When SnCs4SiP4 (C2) is calculated with r²SCAN+rVV10, the maximum acousto-optic figure of merit M2 for longitudinal waves is 106.6 10⁻¹⁵ s³/kg and the maximum Brillouin figure of merit n⁷p²/(ρv) is 1097.8 10⁻⁹ m² s/kg.